Computed values

Task: estimate the rev-vdW-DF2//r2SCAN+rVV10 result for the reaction Ga(CH3)2* + H* → GaCH3* + CH4(g) (elimination from an adsorbed fragment; the group's CH3 leaves with the other site's H, and its Ga atom bonds to that site) at two bonded surface atoms (Si-Ga(CH3)2 and Si-H) on otherwise passivated Si(110):H surface (1.25 nm² supercell) (remark: not checked against measurements).
Answer: activation barrier 1.93 eV and reverse barrier (from the adsorbed products) 1.15 eV

Task: estimate the r2SCAN result for Ga-Gd co-doped wurtzite AlN with 4.17% Ga and 4.17% Gd on the cation sites (stress-free, one Al44Ga2Gd2N48 SQS, homogeneous ferroelectric reversal along the path through the layered-hexagonal nonpolar reference).
Answer: spontaneous polarization (half the charge switched along c) 131.3 μC/cm²